Calculated properties

We ran r2SCAN+rVV10 on SrCa2Pb4S7 [I4/mmm] and found that its magnetization M is 0.0 μB per atom. When Rb2Li3CuSeS2 [C2/m] is calculated with rev-vdW-DF2, the magnetization M is 0.0 μB per atom. When Pr9In2As8 [R-3m] is calculated with r2SCAN+rVV10 (remark: 4f moments left out), the magnetization M is 0.0 μB per atom. When Sr3AgAsO6 [R-3c] is calculated with DFT-HSE06, the magnetization M is 0.0 μB per atom. When NaAlGeSe4 [I222] is calculated with r2SCAN+rVV10, the magnetization M is 0.0 μB per atom. When KInGe4Se9S [C2] is calculated with r2SCAN+rVV10, the magnetization M is 0.0 μB per atom. When Ba2PdGe3 [P6/mmm] is calculated with DFT-r2SCAN, the magnetization M is 0.0 μB per atom. We ran DFT-r2SCAN on Ba3Ge4S [I4/mcm] and found that its magnetization M is 0.0 μB per atom. We ran DFT-r2SCAN on AgTiNbO5 [P21/m] and found that its magnetization M is 0.0 μB per atom. When LiGe2(AsO4)3 [R-3c] is calculated with r2SCAN+rVV10, the magnetization M is 0.0 μB per atom. When Ir6BeZnGa4 [P4mm] is calculated with DFT-PBEsol, the magnetization M is 0.0 μB per atom. When orthorhombic molybdic oxide is calculated with r2SCAN+rVV10, the magnetization M is 0.0 μB per atom.